DFT results

1. Ag (space group R-3m), (0001) surface, 4.7 Å film: DFT-PBEsol (remark: doubtful) work function 4.60 eV [experiment: Ag (phase not stated): work function 4.1 eV (adjusted value, contact potential)]